Q: What does B3LYP-D4/C-PCM give for the transition state of the first step in aqueous-phase Ga-As cleavage of the GaAs model compound Ga(OH)2(H2O)-AsH2 by H2O (3 further explicit waters, in pure water, hydrolysis; at this point: H transfer)?
A: The Ga-As distance (bond to the leaving group) is 2.454 Å and the magnitude of the imaginary frequency is 1071 cm-1.

Task: estimate the r2SCAN+rVV10 result for the reaction Sn-O + HF → Sn-F + H-O of one molecule with one Sn-O bond in amorphous SnO2 (at one 2.05 Å bond picked for a low transition state, with the attacked Sn bonded to 5 O, and the leaving O to 3 Sn at angles of 106° and 126° to the bond) (remark: this method missed its lab check on reaction energies; a learned potential made the glass; other bonds change too; the search is unsure in glasses with a metal; the molecule falls apart with no barrier; the attacked bond doesn't fully break).
Answer: free energy of reaction (each gas at 1 bar, 25 °C) -0.63 eV, free energy of reaction (each gas at 1 bar, 400 °C) -0.05 eV and free energy of reaction (each gas at 1 bar, 900 °C) 0.70 eV

Task: estimate the ωB97M-V/SMD//B3LYP-D4 with no outer waters result for the aqueous [ZrCl2(OH)3(H2O)]⁻ ion (singlet with an octahedral ligand arrangement).
Answer: HOMO energy -9.620 eV, LUMO energy (may be a diffuse state) 0.613 eV, continuum solvation energy -295.8 kJ/mol and dipole moment (about the center of mass) 7.35 D

Q: What does B2GP-PLYP-D3(BJ)//ωB97X-D3(BJ) give for the gas-phase dissociative electron attachment e⁻ + Zn(OH)(iPr-amd) → Zn(OH) + iPr-amd⁻ (iPr-amd: N,N'-diisopropylacetamidinato) (remark: not checked against measurements)?
A: The thermochemical threshold energy at 0 K is 1.88 eV.

Task: estimate the scalar-relativistic r2SCAN result for an isolated system of one neutral helium atom and one neutral germanium atom (for the lowest state found, signed by the polarity of the germanium end).
Answer: dipole moment (1.3 Å apart) -1.63 D, dipole moment (1.4 Å apart) -1.45 D, dipole moment (1.5 Å apart) -1.28 D, dipole moment (1.6 Å apart) -1.11 D, dipole moment (1.8 Å apart) -0.81 D and dipole moment (2 Å apart) -0.56 D

Q: What does HSE06 ΔSCF give for an O atom (bonded to 2 Si at 1.63 to 1.65 Å with an angle of 121°; 3.4 Å from the defect's centre; 1.8 Å into the Si from the interface) at a Si dangling bond (backed by three Si, a model of the Pb1 centre) (charge 0; spin moment 1 μB; 1.1 Å into the Si from the interface) in a stack of Si4O5N2-on-silicon system with (001) substrate orientation (remark: atoms' shifts narrowly missed their lab check; one small model of the interface; the mean of any spin-split line; includes this model's interface dipole)?
A: The core-level O 1s binding-energy shift (relative to the mean line inside the amorphous Si4O5N2 without the defect) is -1.46 eV.

Q: What does harmonic transition-state theory on r2SCAN+rVV10//rev-vdW-DF2 give for the reaction H2O* + O* → 2 OH* on Si-terminated tetragonal MoSi2(112) (remark: the same calculation in rev-vdW-DF2 missed its lab check on barriers)?
A: The log10 of the backward rate constant in s⁻¹ (300 °C, per site at unit coverages) is -0.1.

Q: What does r2SCAN+rVV10 give for a surface Si atom (bonded to 3 O, and to O of the adsorbate; 2.3 Å below the adsorbate-free surface's top heavy atom) beside reacted atomic O (turned into CH3O (with CH3 from the slab, on Si)) on SiO2(101) (α-cristobalite, 4.9 Si–CH3 nm⁻²) (adsorption density 0.61 nm⁻²) (remark: other products may be lower)?
A: The shortest bond length Si-O is 1.61 Å, the longest bond length Si-O is 1.62 Å and the bond length Si-O (to the adsorbate) is 1.63 Å.

Q: What does r2SCAN + SOC give for InAu2Y2 (space group P4/mbm) (r²SCAN geometry)?
A: The product ρλ of resistivity and mean free path (constant mean free path, along a) is 34.2 ×10⁻¹⁶ Ω m², the product ρλ of resistivity and mean free path (constant mean free path, along c) is 9.40 ×10⁻¹⁶ Ω m² and the product ρλ of resistivity and mean free path (constant mean free path, from the conductivity's mean over directions) is 18.2 ×10⁻¹⁶ Ω m².

Q: What does PBE0-D3(BJ)//ωB97X-D3(BJ) give for gaseous GeCl3I (name: trichloroiodogermane) (remark: not checked against measurements; probably a little low, as the bonds to iodine come out too short)?
A: The vertical electron affinity is 1.18 eV and the anion vertical detachment energy is 3.40 eV.

Q: What does PBEsol ΔSCF on r2SCAN+rVV10 geometries give for a surface Ga atom (bonded to 3 As; 0.8 Å below the surface's top heavy atom; one of 3 alike) of pristine In0.5Ga0.5As(110) (remark: its lab check passed, but had no case like this; the alloy is an ordered stand-in)?
A: The core-level Ga 2p3/2 binding-energy shift (relative to the substrate's own line) is 0.19 eV.

Q: What does rev-vdW-DF2//r2SCAN+rVV10 give for the reaction Ru(tmm)(CO)3 → Ru(tmm)(CO)2* + CO* (Ru(tmm)(CO)3 = tricarbonyl(trimethylenemethane)ruthenium) at a full inhibitor layer of HCOOH (bound by HCOOH → CHO2* + ½ H2; 7.6 per nm²) on clean (0001) surface of ruthenium (1.57 nm² periodic slab model) (remark: not checked against measurements; the inhibitors move aside, over an unknown barrier)?
A: The transition-state energy (relative to the separated reactants) is 1.84 eV, the activation barrier (from the adsorbed state) is 2.34 eV, the shift of the transition-state energy by the inhibitor (inhibited less uninhibited surface, each at its best site) is 5.17 eV and the reaction energy (from the separated reactants to the adsorbed products) is 0.28 eV.

Task: estimate the r2SCAN with HSE06 band edges result for H on O's site in alpha-Al2O3 (space group R-3c) (remark: the carriers may be the host's own; a charge may not be stable; this method missed its lab check on levels).
Answer: zero phonon line (hole capture at charge 0) 7.04 eV, relaxation energy (hole capture at charge 0) 1.94 eV, mean phonon energy (hole capture at charge 0) 112 meV, lower bound on the Huang Rhys factor (hole capture at charge 0) 17.4, classical barrier to nonradiative capture (hole capture at charge 0) 3.36 eV and emission width at 300 K (hole capture at charge 0) 1.11 eV

Task: estimate the r2SCAN+rVV10 result for the reaction Si-O + H2O → Si-OH + H-O of one molecule with one Si-O bond in non-crystalline Si4O5N2 (attack at Si bearing 3 O and 1 N, leaving O attached to 2 Si with a bond angle of 91°, at one 1.67 Å bond selected for a low-energy product) (remark: this method missed its lab check on reaction energies; a learned potential made the glass).
Answer: free energy of reaction (each gas at 1 bar, 25 °C) -0.64 eV, free energy of reaction (each gas at 1 bar, 400 °C) -0.02 eV and free energy of reaction (each gas at 1 bar, 900 °C) 0.76 eV

Q: What does r2SCAN+rVV10 give for Cu(111) under 3% of biaxial tension?
A: The d-band centre of top-layer Cu relative to the Fermi level is -2.52 eV.

Q: What does r2SCAN give for La-doped polar orthorhombic ZrO2 (Pca2₁) with La on 6.25% of cation sites, compensating vacancies on 1.56% of O sites, and the dopants filling adjacent cation planes normal to b in turn (stress-free Zr30La2O63 supercell, uniform ferroelectric switching through the tetragonal phase) (remark: the same calculation in r2SCAN+rVV10 missed its lab check; real films switch at far lower fields)?
A: The intrinsic coercive field from the path's steepest slope (forward) is 15.9 MV/cm and the intrinsic coercive field from the path's steepest slope (backward) is 9.2 MV/cm.